Computed values

6R-tantalum diselenide, -1% uniaxial strain along [11-20]
functional: rVV10
density of states within about 0.2 eV of the Fermi level: 0.663 states/eV per atom
energy relative to the unstrained cell: 0.899 meV/atom
uniaxial stress, positive in tension: -1.251 GPa